ordered In0.5Ga0.5N (P3m1, no. 156), neutral V_Ga (site 1 of 3), relative to the pure elements, supercell of 36 atoms
functional: LDA
E_form: 7.66 eV

MgZnO2 (R-3m), (11-20) surface, 7.5 Å film
functional: PBEsol
surface formation energy: 1.92 J/m²

Na2Pt4Se3S3 (Cm, no. 8)
functional: PBE
density ρ: 7.113 g/cc
mean NN distance: 2.505 Å
lattice parameter a: 12.43 Å
unit cell dimension b: 7.314 Å
unit cell dimension c: 7.182 Å
β angle of the conventional unit cell: 124.0 °

Al3InP2Sb2 (Cm)
functional: PBE
lattice parameter a: 13.98 Å
unit cell dimension b: 4.224 Å
unit cell dimension c: 7.296 Å
density ρ: 3.920 g/cc
mean NN distance: 2.491 Å
β angle of the conventional unit cell: 99.73 °

tetragonal lithium indium oxide (001), d_slab = 4.6 Å
functional: SevenNet-l3i5 (machine-learned potential)
surface formation energy: 0.73 J/m²

AlInB3N5 (Cm)
functional: PBEsol
bulk modulus B0: 262 GPa

LiAuCuIn (F-43m), neutral In-on-Au antisite, 32-atom cell
functional: PBEsol
average nearest-neighbor outward relaxation at the defect site: 0.031 Å
maximum displacement of a host atom from its unrelaxed position: 0.068 Å

Y4In3Cu (Im-3m, no. 229)
functional: LDA
near-Fermi-level density of states (DOS, window half-width ≈ 0.4 eV): 0.729 states/eV per atom
excess enthalpy over a mechanical mixture of Pm-3m YCu and Pm-3m YIn: 43.01 meV/atom